HSE gives the hydrogen–yttrium complex ($\mathrm{H_{i}}$–$\mathrm{Y_{Hf}}$) in ferroelectric orthorhombic HfO$_2$ (charge -1, spin 1/2, about C1 symmetry, nucleus: H with 1 O at 1.53 Å, 2 Hf at 2.18 to 2.39 Å and 1 Y at 2.39 Å, part of the defect and with the most spin) (remark: this charge is never the stable one; the electron may be partly the host's own) a ¹H A-tensor principal component of least magnitude of 771 MHz, an intermediate-magnitude principal value of the ¹H hyperfine tensor of 774 MHz and a largest-magnitude eigenvalue of A(¹H) of 796 MHz. PBEsol on r2SCAN geometries gives a substitutional rhenium impurity at the palladium site ($\mathrm{Re_{Pd}}$) in hexagonal Pd$_2$Si in P$\bar{6}$2m, No. 189 (lowest-energy inequivalent site, rich limits bounded by the elemental phases or spontaneous vacancy formation, competing compounds not considered) (remark: not checked against measurements) a dissolution energy of Re from bulk Re (Pd-rich) of 2.43 eV and a dissolution energy of Re from bulk Re (Si-rich) of 1.29 eV. HISS predicts that a substitutional rhenium impurity at the aluminum site ($\mathrm{Re_{Al}}$) in alpha-Al$_2$O$_3$ (spin state with total moment 2 μB for defect charge 0 and 1 μB for defect charge -1) (remark: such values missed their lab check) has a relaxation energy in charge state 0, from the equilibrium geometry of charge state -1 of 1.19 eV, a HR factor, q = 0, starting at the q = -1 geometry of 15, an effective harmonic phonon energy of the q = 0 potential energy curve in the 0/-1 configuration coordinate diagram of 68 meV, a relaxation energy in charge state -1, from the equilibrium geometry of charge state 0 of 1.13 eV, a HR factor, q = -1, starting at the q = 0 geometry of 15 and an effective harmonic phonon energy of the q = -1 potential energy curve in the 0/-1 configuration coordinate diagram of 65 meV. PBE0-D3(BJ)//ωB97X-D3(BJ) predicts that the exit-channel complex of the gas-phase AlH(CH$_3$)$_2$ + SnCl$_4$ → AlH(CH$_3$)Cl + Sn(CH$_3$)Cl$_3$ ligand exchange (multiplicity: singlet) (remark: not checked against measurements) has an enthalpy minus the summed enthalpies of the isolated reactants, all at 298 K of -156.0 kJ/mol. r2SCAN on r2SCAN+rVV10 geometries gives a surface Zr atom (bonded to 6 O, and to S of the adsorbate; 1.3 Å below the adsorbate-free surface's top heavy atom) beside reacted BuSH (split into C4H9S (on Zr) and H (on O)) on clean ($\bar{1}$11) face of ZrO$_2$ in the monoclinic phase (adsorption density 0.75 nm⁻²) (remark: other products may be lower) a ground-state Bader charge of Zr of 2.58 e and a Bader charge on Zr in the core-hole state, including the charge of the hole of 2.57 e. r²SCAN gives an O atom (bonded to 2 Ga and 1 Zn; 3.86 Å from the defect) at interstitial H (charge -1; as H on metal; nearest metals Zn at 1.7 Å, Zn at 1.8 Å, Zn at 2.3 Å, Zn at 2.4 Å and Zn at 2.7 Å) in amorphous gallium zinc oxide with an atomic Ga:Zn ratio of 1:1 (remark: not checked against measurements; a learned potential made the glass; usually not the lowest form at this charge; includes a lasting rearrangement of the glass; without the cell's charged background, about 0.2 eV higher per unit of positive charge; with the core hole its sign may differ) an O 1s binding energy shift in the initial-state approximation, relative to the O mean in the pristine film of -0.21 eV and an initial-state O 1s core-level binding energy shift relative to the same atom in the defect-free structure of -0.21 eV. LC-ωPBE-D3(BJ)/SMD//B3LYP-D4 with no outer waters gives the reduction [WOF$_4$(H$_2$O)]⁻ + H⁺ + e⁻ = [WF$_4$(OH)(H$_2$O)]⁻ in aqueous solution (remark: the same calculation in ωB97M-V/SMD missed its lab check; the method's mean absolute error on like measurements is 0.44 V) a standard reduction potential vs. SHE of -0.79 V. RPBE gives a Ge dangling bond backed by two Si and one Ge near the interface of SiO$_2$ on relaxed Si$_{0.5}$Ge$_{0.5}$(001) (0.5 Å into the Si0.5Ge0.5 from interface 2, total charge 0, reaction: Ge-H + NH3 → Ge-NH2 + H2) (remark: one path at one site in one model; an end point may not be fully relaxed; not checked against measurements) an activation energy for the reverse reaction, E$_a$,r of 0.22 eV.